When CH3CHCHC(CH3)O on the Al/Cu-terminated (101) facet of the θ phase of CuAl2 is calculated with detailed balance with unit sticking on rev-vdW-DF2 (remark: this method missed its lab check on binding energies), the log10 of the desorption rate constant in s⁻¹ at 200 °C is 0.1, the log10 of the desorption rate constant in s⁻¹ at 300 °C is 3.3 and the log10 of the desorption rate constant in s⁻¹ at 400 °C is 5.5.
We ran optB88-vdW//rev-vdW-DF2 on CH2CH2OH* on Ru(0001) bearing 3.1 pre-adsorbed N,N′-dimethylacetamidinate (Me-amd) ligands per nm² (1.59 nm² cell, Me-amd: N,N'-dimethylacetamidinate) (remark: the same calculation in rev-vdW-DF2 missed its lab check on clean surfaces) and found that its ΔEf (vs. CH4(g), H2O(g), H2(g)) is 2.28 eV.
When AlSb (F-43m) with C replacing 3.12% of the Al atoms (5.4×10²⁰ cm⁻³) (periodic array of neutral dopants, at the undoped r2SCAN+rVV10 lattice, no spin-orbit coupling) is calculated with DFT-r2SCAN (remark: not checked against measurements; one dopant per cell can't show mixed charge states), the number of free charge carriers in the host bands per impurity atom is 0.00.
When the reaction Rh(C2H4)2(Cp)* → Rh(C2H4)(Cp)* + C2H4* on Rh(100) is calculated with harmonic transition-state theory on r²SCAN+rVV10//rev-vdW-DF2 (remark: the same calculation in rev-vdW-DF2 missed its lab check on barriers; an adsorbate's ring lies on the surface, and has nearly left its metal; an earlier saddle may be higher), the log10 of the forward rate constant in s⁻¹ at 200 °C is 13.0, the log10 of the forward rate constant in s⁻¹ at 300 °C is 13.0 and the log10 of the forward rate constant in s⁻¹ at 400 °C is 12.9.
When Fe replacing Ta (FeTa) in Aurivillius-phase SBT (Cmc21, no. 36) is calculated with DFT-r2SCAN, the unpaired electron count at charge 0 is 3, the unpaired electron count at charge -1 is 4, the unpaired electron count at charge -2 is 5, the unpaired electron count at charge -3 is 4, the Fe site-projected magnetic moment inside the PAW augmentation sphere, defect charge 0 is 2.40 μB and the Fe site-projected magnetic moment inside the PAW augmentation sphere, defect charge -1 is 3.34 μB.
When a pair made of interstitial O and Si replacing In (O_{i}–Si_{In}) in bixbyite indium sesquioxide (Ia-3, no. 206) (charge +2, C1 symmetry, local vibrational mode: the 4th highest of 5, mostly of atoms other than the defect's O and Si) is calculated with DFT-r2SCAN (remark: may lie within the host's longitudinal optical band), the normalized kinetic energy distribution (KED) weight in the mode for a neighboring O atom 1.93 Å away from the defect's Si is 0.04 and the normalized kinetic energy distribution (KED) weight in the mode for a neighboring O atom 1.74 Å away from the defect's Si is 0.02.
When a freestanding HfO2 membrane with (100) faces and 6 cation layers, derived from the polar oIII polymorph (Pca2_1) (polar axis c, with 1 HF taken up on each face per 25 Å² cell) is calculated with LDA on r²SCAN+rVV10 geometries (remark: not checked against measurements; the bare film is only metastable), the adsorption energy per HF relative to the bare film (negative if favorable) is -2.863 eV.
When an O atom (bonded to 1 C at 1.44 Å and 1 Al at 1.75 Å with an angle of 138°; 2.4 Å from the defect's centre; 0.5 Å into the amorphous Al2O3 from the interface at the C face (000-1) of 4H-SiC) at an O vacancy (charge -1; spin moment 1 μB; 1.8 Å into the amorphous Al2O3 from the interface at the C face (000-1) of 4H-SiC) in a stack of Al2O3 film on (0001)-oriented 4H-SiC is calculated with PBEsol ΔSCF on HSE06 geometries (remark: atoms' shifts narrowly missed their lab check; one small model of the interface), the initial-state contribution to the O 1s core-level shift relative to the mean line position inside defect-free amorphous Al2O3 is 0.24 eV and the O 1s CLS, screening part (ref. mean line inside defect-free a-Al2O3) is -0.93 eV.
We ran r²SCAN+rVV10//rev-vdW-DF2 on the reaction PH2* → PH* + H* on Al-terminated NiAl(100) (remark: the same calculation in rev-vdW-DF2 missed its lab check) and found that its Ea from the adsorbed reactant is 0.76 eV.
We ran transition-state theory on rev-vdW-DF2//r²SCAN+rVV10 on the reaction C2H4(g) → C2H4* (addition to dangling bonds; one C atom bonds to each site) at two top atoms that face each other across a trough (bare Ge and bare Ge) on hydrogen-passivated germanium (110) surface outside the reaction site (1.36 nm² cell) (remark: r2SCAN+rVV10 missed its lab check on barriers) and found that its log10 of the rate in s⁻¹ per unoccupied site for gas-phase reactant at 1 Torr crossing the barrier at 400 °C is 4.6, its log10 of the rate in s⁻¹ per unoccupied site for gas-phase reactant at 1 Torr crossing the barrier at 500 °C is 4.3, its log10 of the rate constant in s⁻¹ from the adsorbed state at 300 °C is 11.6, its log10 of the rate constant in s⁻¹ from the adsorbed state at 400 °C is 11.8 and its log10 of the rate constant in s⁻¹ from the adsorbed state at 500 °C is 11.9.
When a Zr atom (in C9H17N2Zr; bonded to 2 N and 5 C, and to F of the surface) of reacted ZrCp(NMe2)3 (split into C9H17FN2Zr (with F from the slab, with no bond to the surface) and C2H6N (on Si)) on (101)-oriented α-cristobalite SiO2 with 4.9 × 10¹⁴ surface F atoms/cm² (coverage 0.61 per nm²) is calculated with r²SCAN+rVV10 (remark: other products may be lower), the shortest Zr-N bond distance is 2.03 Å, the Zr-N bond length (max) is 2.06 Å, the shortest Zr-C bond distance is 2.51 Å, the Zr-C bond length (max) is 2.57 Å, the adsorbate–substrate bond distance d(Zr–F) is 1.98 Å and the Δz above the uppermost heavy atom of the adsorbate-free surface is 2.5 Å.
When an Al monomer on Mo(211) is calculated with transition-state theory on PBEsol with r²SCAN+rVV10's prefactor (remark: the same calculation in r2SCAN+rVV10 missed its lab check on barriers; the prefactor is assumed, and may be tenfold off), the site-exchange rate per path with a top-layer atom, 25 °C is 5.2e-16 s⁻¹, the site-exchange rate per path with a top-layer atom, 100 °C is 2.1e-10 s⁻¹, the site-exchange rate per path with a top-layer atom, 250 °C is 0.00053 s⁻¹ and the site-exchange rate per path with a top-layer atom, 400 °C is 1.9 s⁻¹.
When Al on Y's site next to N on O's site in cubic Y2O3 (Ia-3) (charge -1, C1 symmetry, atom: the defect's Al, with 3 O and 1 N as neighbours) is calculated with DFT-r2SCAN, the highest local vibrational mode (LVM) frequency with only this atom allowed to move is 424 cm⁻¹, the single-atom vibrational frequency along the axis of intermediate stiffness with all other atoms frozen is 393 cm⁻¹ and the single-atom vibrational frequency in the softest direction with all other atoms frozen is 369 cm⁻¹.
We ran PBEsol on rescaled r²SCAN geometries on one chlorine atom introduced into the amorphous Ru37Ta37N26 structure (in one cell, at the most stable site, with nearby atoms Ru 2.43, Ta 2.49, Ta 2.52, Ta 2.86, Ta 3.05, Ta 3.11 Å away, without zero-point energy) (remark: not checked against measurements; a site's energy may be too low, if the glass itself settled; a most stable site has a host atom moved to another place, and a lower one may have been missed; a learned potential made the glass) and found that its E_sol (most stable site, per atom, vs. Cl2 gas) is -0.04 eV.
We ran r²SCAN+rVV10 on a gain peak (mostly the Ge-H stretch of GeH3 bonded to Si; the lower in wavenumber of 2 such) in the infrared difference spectrum (after less before, reacting groups only, field normal to the surface, 20 cm-1 line width) of the step Ge2H6(g) → GeH3* + GeH3* (at two top atoms that face each other across a trough (bare Si and bare Si)) on H/Si(110) (H-capped everywhere but the reacting site) (1.3 nm² cell) (remark: the product may have lower forms) and found that its harmonic vibrational frequency is 2121 cm⁻¹.
When one impact of a neutral 35 eV Ar atom on rearranged form of amorphous Al2O3 with F (incident along the normal, aimed at a point 0.1 Å from the highest atom, which is F, on a line that passes 0.07 Å from F 1.3 Å above the top and 0.98 Å from Al at the top, slab at 0 K, at the moment of the greatest force on the projectile) is calculated with r²SCAN+rVV10 on r²SCAN geometries (remark: not checked against measurements; one trajectory, not a mean; a learned potential made the glass), the potential energy with respect to the substrate at rest and the projectile at infinite separation is 13.79 eV.
When the transition state for diffusion of B into the Ni-terminated δ-Ni2Si(100) surface (axes b < a < c, 1.9 B atoms/nm², between its most stable site up to 2.15 Å deep and that 2.15 to 4.3 Å deep) is calculated with rev-vdW-DF2 (remark: a whole plane shifted sideways, so it may depend on the slab's size), the B height above the topmost atoms of the clean surface is -3.38 Å, the distance between B and the closest Ni atom is 1.84 Å, the distance between B and the closest Si atom is 2.25 Å and the net Bader charge of B is -0.19 e.
When W replacing Mg (WMg) in ordered Mg0.5Zn0.5O (Pmc21, no. 26) (an ordered alloy) is calculated with DD-RSH-CAM (remark: spin-orbit coupling matters here, and is left out; less sure for a partly filled d or f shell; the host's gap may be too wide), the (+3/+4) thermodynamic transition level above the valence band edge is 2.38 eV, the (+3/+4) thermodynamic transition level below the conduction band edge is 3.35 eV, the (+2/+3) thermodynamic transition level above the valence band edge is 2.97 eV, the (+2/+3) thermodynamic transition level below the conduction band edge is 2.76 eV, the (+1/+2) thermodynamic transition level above the valence band edge is 4.88 eV and the (+1/+2) thermodynamic transition level below the conduction band edge is 0.85 eV.
When the band of the antisymmetric N-H stretch of weakly hydrogen-bonded NH2 bonded to Si (2 modes per cell) at the reacting site after the step N-H* + HfBr4 → N-HfBr3* + HBr on β-Si3N4(0001) with 6.0 NH2 and 6.0 NH per nm² (1.5 nm² cell) is calculated with DFT-PBEsol (remark: not checked against measurements; the product may have lower forms), the infrared intensity per cell for polarization perpendicular to the surface is 1.1 km/mol.
When Mn diffusion along the Σ5 (001) twist grain boundary in fcc Cu is calculated with RPBE (remark: the same calculation in r2SCAN missed its lab check; may depend on the cell's width), the E_seg relative to the most stable bulk Cu site (negative = bound) is -0.15 eV.
When a w-Al0.67Sc0.33N(0001) capacitor (Pt(111) electrodes, shorted, V = 0) (8 cation planes thick, ordered alloy with zigzag chains of the rarer cation, fcc Pt strained to fit the film, single domain, with In in place of all the outermost cations at its top interface, polarized toward the top interface) is calculated with PBEsol on r²SCAN+rVV10 geometries (remark: not checked against measurements; a band edge is near the Fermi level in r2SCAN+rVV10, so carriers may spill into the film), the normal component of the electric field within the film (negative if directed against the polarisation) is 6.8 MV/cm.
When gaseous SnF4(OH2) (name: aquatetrafluorotin) is calculated with binary-encounter-Bethe (BEB) theory on G0W0 levels//ωB97X-D3(BJ) (remark: not checked against measurements), the total electron impact ionisation cross-section at 200 eV is 9.01 Å², the total electron impact ionisation cross-section at 500 eV is 5.88 Å² and the total electron impact ionisation cross-section at 1000 eV is 3.73 Å².
When Ge replacing N (GeN) in tantalum mononitride (P-6m2, no. 187) is calculated with optB86b-vdW on r²SCAN geometries (remark: not checked against measurements; may not be converged with the cell's size), the heat of solution of germanium (references: bulk Ge, N2) is 6.92 eV.
When Ir on Ga's site in zinc-blende GaAs (F-43m) (charge +1, 1 unpaired electron, no free-carrier scattering, 1e20 defects/cm³) is calculated with HSE06 (partly with r²SCAN force constants) + T-matrix and Boltzmann transport (remark: the same calculation in r2SCAN missed its lab check on dopants that give free carriers; leaves out scattering by the defect's spin or reorientation; rough, as its electronic state depends on the k-points), the average phonon-defect scattering rate at 0.5 THz due to the mass difference only is 0.035 ns⁻¹, the average phonon-defect scattering rate at 1 THz due to the mass difference only is 0.93 ns⁻¹, the average phonon-defect scattering rate at 1.5 THz due to the mass difference only is 17 ns⁻¹, the average phonon-defect scattering rate at 2 THz due to the mass difference only is 68 ns⁻¹, the average phonon-defect scattering rate at 3 THz due to the mass difference only is 24 ns⁻¹ and the average phonon-defect scattering rate at 4 THz due to the mass difference only is 7.6 ns⁻¹.